* monoclinic Ca$_3$CoC$_4$ (space group C2/m): SevenNet-0 (machine-learned potential) (remark: doubtful: it relaxed to a cell whose proportions differ from the given one's by over 8%) lowest optical phonon at the zone centre (negative if imaginary) 71.94 cm⁻¹
* orthorhombic InBr (space group Cmcm), biaxial ε$_∥$ = -1.5%, (010) plane: AM05 lowest optical phonon at the zone centre (negative if imaginary) 22.98 cm⁻¹
* tetragonal LuGaSn$_2$ (space group P4/nmm): PBEsol lowest optical phonon at the zone centre (negative if imaginary) 33.69 cm⁻¹
* orthorhombic V$_2$Pd$_3$Pt$_3$ (space group Fmmm): MACE-MPA-0 (machine-learned potential) lowest optical phonon at the zone centre (negative if imaginary) 39.30 cm⁻¹
* tetragonal Ti$_2$FeIr$_2$PdTl$_2$ (space group P$\bar{4}$m2): PET-OMat-S (machine-learned potential) lowest optical phonon at the zone centre (negative if imaginary) 70.40 cm⁻¹
* tetragonal Ti$_2$Ag$_3$ (space group I4/mmm): PBEsol lowest optical phonon at the zone centre (negative if imaginary) 91.40 cm⁻¹
* Sr3Hg2P4 (space group C2/m): PBEsol lowest optical phonon at the zone centre (negative if imaginary) 53.95 cm⁻¹
* triclinic Ag$_2$CuGeSe$_2$Te$_2$ (space group P1): PET-MAD-S 1.6 (machine-learned potential) lowest optical phonon at the zone centre (negative if imaginary) 14.76 cm⁻¹
* La6Co2Pd (space group P-31m): PBEsol lowest optical phonon at the zone centre (negative if imaginary) 33.63 cm⁻¹
* tetragonal Ti$_5$Rh$_4$Al (space group P4/mmm): PET-OMat-S (machine-learned potential) lowest optical phonon at the zone centre (negative if imaginary) 56.06 cm⁻¹
* In2AlP2As (space group Cm): PET-MAD-S 1.6 (machine-learned potential) lowest optical phonon at the zone centre (negative if imaginary) 65.51 cm⁻¹
* tetragonal Ba$_2$Zr$_2$N$_5$ (space group P4/mmm): SevenNet-0 (machine-learned potential) lowest optical phonon at the zone centre (negative if imaginary) 44.33 cm⁻¹